Computed values

Q: What does r²SCAN+rVV10 give for Ti5NbC3 in C2/m?
A: The G is 120 GPa and the Young modulus is 302 GPa.

Q: What does r2SCAN give for tetragonal Ti₂NbBi in P4₂/mmc, #131?
A: The G is 33 GPa and the Young modulus is 90 GPa.